Simulation summary

formula  symmetry  system  functional  remark  result
Ca3NbN3  Cmcm  carbon substituting for nitrogen (6-fold site), 1/12 substitution  r²SCAN  doubtful: the cells may be in different spin or electronic states, so their differences needn't come from the stated change  net spin moment of the cell 0.333 μB; largest spin moment on one atom 0.082 μB
TiTa3Mn8  P3m1  zirconium substituting for tantalum (next to 12 Mn, 3 Ta and 1 Ti), 1/9 substitution  GGA-PBEsol  doubtful  net spin moment of the cell 3.402 μB
orthorhombic perovskite ZnGeO3  -  silicon substituting for zinc, 1/8 substitution  PBEsol+D3(BJ)  doubtful: the moment doesn't fit the electron count, so bands are partly filled on this k-mesh  net spin moment of the cell 0.667 μB; largest spin moment on one atom 0.479 μB
Ga4TeSe2S  P3m1  arsenic substituting for sulfur, 1/4 substitution  r²SCAN+D3(BJ)  doubtful  net spin moment of the cell 0.399 μB; largest spin moment on one atom 0.048 μB
1T-TiS2  -  iron substituting for titanium, 1/9 substitution  Hartree-Fock  doubtful: the run may have ended in a false, metastable or unconverged electronic or spin state  net spin moment of the cell 4 μB; largest spin moment on one atom 4.526 μB
NaLaNiWO6  P21/m  Mn substituting for Na, 1 in 4  GGA-PBEsol  -  net spin moment of the cell 12 μB; largest spin moment on one atom 4.229 μB
Co2PdNi  P3m1  copper substituting for palladium (next to 3 Co and 9 Pd), dopant: Cu, 25%  AM05+SOC  -  net spin moment of the cell 16.67 μB; largest spin moment on one atom 1.837 μB; largest orbital moment on one atom, in size 0.083 μB
Mg2NiO3  P-3m1  neutral missing magnesium atom, 54-atom supercell  r²SCAN+rVV10  -  net spin moment of the cell 16 μB; largest spin moment on one atom 1.653 μB
rock-salt SnTe  -  iron substituting for tin, 1/16 substitution  N12  -  net spin moment of the cell 4 μB; largest spin moment on one atom 2.963 μB
BaNiO3  P6_3mc  hafnium substituting for barium, 1/6 substitution  r²SCAN  -  net spin moment of the cell 2 μB; largest spin moment on one atom 0.649 μB
AgNCO  R-3  Cr substituting for Ag, 1 in 6  r²SCAN+rVV10  -  net spin moment of the cell 5 μB; largest spin moment on one atom 3.582 μB
Ba3MnSb2O9  P-3m1  molybdenum substituting for antimony, 1/4 substitution  HSEsol  doubtful: the run may have ended in a false, metastable or unconverged electronic or spin state  net spin moment of the cell 9.124 μB
LiBaBO3  P2_1/c  zinc substituting for boron, 1/8 substitution  SCAN+rVV10  -  net spin moment of the cell 1 μB; largest spin moment on one atom 0.341 μB
Ba2WO3F4  Cc  arsenic substituting for oxygen (site 3 of 3), 1/12 substitution  r²SCAN  -  net spin moment of the cell 1 μB; largest spin moment on one atom 0.447 μB
Zn2SnSiN4  I-4  neutral missing tin atom, 40-atom supercell  r²SCAN+rVV10  -  net spin moment of the cell 4 μB; largest spin moment on one atom 0.602 μB
Zr2TiSiO8  Cmm2  bismuth substituting for zirconium (site 1 of 2), 1/8 substitution  AM05  -  net spin moment of the cell 0.986 μB; largest spin moment on one atom 0.176 μB
Mn2SCl2  C2/m  neutral missing manganese atom, 30-atom supercell  r²SCAN+rVV10  -  net spin moment of the cell 3 μB; largest spin moment on one atom 4.466 μB
Si11C  Pmm2  neutral missing silicon atom (site 7 of 7), 48-atom supercell  LDA  doubtful  net spin moment of the cell 0.201 μB; largest spin moment on one atom 0.024 μB
TiGe3O8  P2/m  neutral Ge vacancy (site 1 of 2), 48-atom cell  SCAN  doubtful: the moment doesn't fit the electron count, so bands are partly filled on this k-mesh  net spin moment of the cell 3.568 μB; largest spin moment on one atom 0.691 μB
K2NiPbN6O12  Fm-3  neutral missing potassium atom, 44-atom supercell  r²SCAN+rVV10  -  net spin moment of the cell 3 μB; largest spin moment on one atom 1.286 μB
CuHgF5  P-1  neutral missing mercury atom, 28-atom supercell  r²SCAN  -  net spin moment of the cell 0.002 μB; largest spin moment on one atom 1.043 μB
Zn2SnSe4  P-42m  neutral missing zinc atom, 28-atom supercell  PBEsol+SOC  -  net spin moment of the cell 1.982 μB; largest spin moment on one atom 0.267 μB; largest orbital moment on one atom, in size 0.013 μB
Ruddlesden–Popper Sr3Ti2O7  I4/mmm  Bi substituting for Sr (12-fold site), 1 in 6  r²SCAN  doubtful: the moment doesn't fit the electron count, so bands are partly filled on this k-mesh  net spin moment of the cell 0.748 μB; largest spin moment on one atom 0.176 μB
Ca3Al2P4  C2/c  lead substituting for aluminum, 1/8 substitution  N12  -  net spin moment of the cell 0.978 μB; largest spin moment on one atom 0.112 μB